Computed values

crystal; symmetry; theory; remark; result
UVSe3; Pnma, no. 62; r2SCAN meta-GGA; -; "rms displacement at 298 K (Se, a) 0.087 Å; rms displacement at 298 K (Se, b) 0.092 Å; rms displacement at 298 K (Se, c) 0.093 Å"
Ba4CaMn2MoO12; R3m, no. 160; r²SCAN+U and HSE06; signs depend on the cell's orientation; "piezoelectric stress coefficient (e15) -0.09 C/m²; piezoelectric stress coefficient (e22) 0.33 C/m²; piezoelectric stress coefficient (e31) 0.56 C/m²; piezoelectric stress coefficient (e33) 1.24 C/m²"
Hf3O3N2; Cm, no. 8; r2SCAN meta-GGA; -; isochoric specific heat at 298 K 0.245 J/(g K)
stillwellite-type SrBPO5; -; r2SCAN meta-GGA; -; "rms displacement along one axis at 0 K (Sr) 0.041 Å; rms displacement along one axis at 0 K (B) 0.052 Å; rms displacement along one axis at 0 K (P) 0.040 Å; rms displacement along one axis at 0 K (O) 0.058 Å"